silicon carbide (space group F-43m, cubic), Fe_Si substitutional defect in the Si core of a pure-edge Lomer dislocation, Burgers vector 1/2⟨110⟩, line along ⟨110⟩, glide plane (001), core structure: 5/7 ring, one defect per 12.3 Å of line by dielectric-dependent r2SCAN hybrid on r2SCAN geometries (remark: the same calculation in r2SCAN missed its lab check in Si; the crystal between the cell's cores is strongly sheared) => binding energy to the dislocation in charge state -1 (positive = attractive) 1.10 eV